{"compound": "Pd₁₀InHgSe₂", "space_group": "I4/mmm", "method": "LAK", "remark": "doubtful: it includes the strain energy of another functional's geometry", "formation enthalpy [eV per atom]": -0.3}
{"compound": "PtSbSe(100) slab", "space_group": "Pmn2₁", "system": "10.2 Å film", "method": "HSE06", "remark": "doubtful: it includes the strain energy of another functional's geometry", "specific surface energy [J/m2]": 0.6}
{"compound": "In₂AlAs₃", "space_group": "Cm", "system": "germanium-on-aluminum substitution, 1 in 5", "method": "PET-OMat-S (machine-learned potential)", "substitutional energy [eV]": 1.2}
{"compound": "NbSiSe", "space_group": "P4/nmm", "system": "sheet, 2 layers", "method": "rVV10", "electronic DOS in a window of about ±0.2 eV centered on the Fermi energy [states/eV per atom]": 0.442}